Within HISS, Al on Hf's site near the interface of monoclinic HfO2(001) on amorphous SiO2 (site bonded to 7 O atoms, 0.6 Å on the monoclinic HfO₂ side of interface 2) (remark: one site in one model; the same calculation in HSE06 missed its lab check) is found to have a (0/-1) charge transition level above the VBM of monoclinic HfO₂ of 1.47 eV.